First-principles data

formula	space group	functional	remark	E_form [eV/atom]	lab value
TiZr2C2	Immm	HSE06	-	-0.80	-
AgNi2IO6	R3, rhombohedral	vdW-DF2	not the ground state; doubtful: it includes the strain energy of another functional's geometry	-0.55	-
K2PbSnGeSe4	Cm, monoclinic	LDA	doubtful: it includes the strain energy of another functional's geometry	-0.72	-
Cs2SnF6	Fm-3m, cubic	PET-MAD-S 1.6+D3(BJ) (machine-learned potential)	-	-3.04	-
CaAu3Ga	I4mm, tetragonal	PBEsol	-	-0.50	-
ordered In0.5Al0.5BSb2	I-42m, tetragonal	MACE-MPA-0 (machine-learned potential)	doubtful: it relaxed to a cell whose proportions differ from the given one's by over 8%	0.26	-
LaPtAuCd2	P4/nmm	r²SCAN	-	-0.63	-
In2Al5Sb6As	R3m, rhombohedral	PET-MAD-S 1.6+D3(BJ) (machine-learned potential)	-	-0.23	-
ZrSnS2Se2	C2/m	LDA	-	-0.98	-
MnAs	Pnma	PBEsol	-	-0.33	MnAs (kaneite, P63/mmc): formation enthalpy -57.3 kJ/mol (single crystal, 298.15 K)
Mn8Sn	I4/mmm, tetragonal	optB88-vdW	doubtful: it includes the strain energy of another functional's geometry	0.08	-
Zn2In3MnS8	R-3m, rhombohedral	PBEsol	-	-0.63	-
W2TiMoTe8	P3m1, trigonal	LDA	doubtful: it includes the strain energy of another functional's geometry	-0.19	-
Nb2WSi3C6	P3m1, trigonal	PBEsol	-	0.14	-
ordered Rb0.5K0.5NbO3	Amm2, orthorhombic	LDA	doubtful: it includes the strain energy of another functional's geometry	-2.86	-
CO2	Pbcn	BEEF-vdW	-	-1.42	-